- HfO2 (space group Pca21), In on Hf's site: HSE06 (remark: some electrons of In_Hf(-3) may be the host's own; the host may rearrange around In_Hf(-3)) (-/3-) CTL above the VBM 5.64 eV, (-/3-) CTL below the CBM 0.44 eV
- CaF2-type platinum dialuminide (111), top layer Al, then Pt: r2SCAN isotropic surface stress f (tensile positive) -1.4 N/m